diamond cubic silicon in Fd-3m, #227, Sc substitutional, charge 0, spin 1/2, about Cs symmetry, nucleus: Si with 4 Si at 2.35 to 2.36 Å, 3.39 Å from the atom with the most spin, mean of 3 alike by HSE06 (remark: sensitive to the k-mesh; rough, as it's sensitive to the k-mesh; the isotropic part lacks core polarization) => isotropic ²⁹Si hyperfine coupling a -22.2 MHz, axial ²⁹Si hyperfine coupling b (A∥ = a + 2b) -4.51 MHz
4H-silicon carbide in P6<sub>3</sub>mc, #186, F-for-C substitution, 4H polytype, charge 0, spin 1/2, on the quasi-cubic site of C, about Cs symmetry, nucleus: Si with 4 C at 1.89 to 1.90 Å, 2.65 Å from the atom with the most spin, mean of 2 alike by r2SCAN on HSE06 geometries (remark: the isotropic part lacks core polarization) => isotropic ²⁹Si hyperfine coupling a -9.18 MHz, axial ²⁹Si hyperfine coupling b (A∥ = a + 2b) -1.68 MHz